{"formula": "N_O in a-Ga₂O₃", "case": "at an O site originally bonded to Ga at 1.86 Å, Ga at 1.86 Å, Ga at 1.91 Å", "xc": "HSE06 (relaxed in HSE06)", "remark": "a learned potential made the glass; not checked against measurements, and a related check on crystals missed; one site in one model", "O vacancy filling energy relative to ½N₂ (q = 0 empty, q = -1 filled, EF at the CBM, negative if exothermic) [eV]": -1.14, "O vacancy filling energy relative to ½N₂ (q = +2 empty, q = -1 filled, EF at the CBM, negative if exothermic) [eV]": -4.03}
{"formula": "4H-CSi", "case": "substitutional N on the C site complexed with N in an interstitial position (N_C–Nᵢ), 4H polytype, charge +1, spin 1/2, on the quasi-cubic site of C, about Cs symmetry, nucleus: Si with 4 C at 1.80 to 1.88 Å, 1.8 Å from the atom with the most spin, mean of 2 alike", "xc": "DD-PBE0 on HSE06 geometries", "remark": "the isotropic part lacks core polarization", "²⁹Si isotropic hf coupling (Axx + Ayy + Azz)/3 [MHz]": 31.3, "anisotropic ²⁹Si hyperfine constant b (A∥ = a + 2b) [MHz]": 0.81}